First-principles data

HfNbO4 (space group I-4m2); DFT-PBEsol; lowest optical phonon at the zone centre (negative if imaginary) 121.6 cm⁻¹
strontium aluminum hafnium oxide (SrAl$_2$HfO$_6$) (space group P4/mmm); SevenNet-l3i5 (machine-learned potential) (remark: without LO-TO splitting); highest zone-center phonon 932 cm-1
Ga$_2$AlSbAs$_2$ (space group I-4m2); PET-OMAD-S (machine-learned potential); volume 24.6 Å³/atom
indium chloride (InCl$_3$), 2D slab, cell parameters taken from InBr$_3$; BLYP; electron affinity 5.14 eV